When Ga3InSb4 in Cm is calculated with DFT (PBE), the lattice parameter along the a axis is 16.58 Å, the lattice constant b is 4.454 Å and the c lattice constant is 7.732 Å.